At the DFT-HSE06 level, Al3As2Sb (Immm, #71) shows an incompressibility of 81 GPa.
According to MACE-MPA-0 (machine-learned potential), Ti3GaN (Cmcm, #63) has an incompressibility of 145 GPa.
According to DFT-PBEsol, Zr2WAl (P4/mmm) (on the lattice of Ti2WAl) has an incompressibility of 247 GPa.
At the DFT-PBEsol level, V3Mn4Ga (Pmmm, #47) shows an incompressibility of 229 GPa.